- amorphous InGaZnO4 of low density (5.24 g/cm³), O atom (bonded to 2 In and 1 Ga; 3.11 Å from the defect) at an O vacancy holding one H (charge +1; as H on metal; the missing O was bonded to 1 In, 1 Ga and 1 Zn; nearest metals Ga at 1.6 Å, Zn at 2.1 Å, In at 2.5 Å, Zn at 3.0 Å and In at 3.6 Å): DFT-r2SCAN (remark: not checked against measurements; a learned potential made the glass; without the cell's charged background, about 0.2 eV higher per unit of positive charge; with the core hole its sign may differ) initial-state chemical shift of the O 1s binding energy from its mean in the defect-free film 0.01 eV, defect-induced initial-state shift in the O 1s binding energy of the same atom 0.14 eV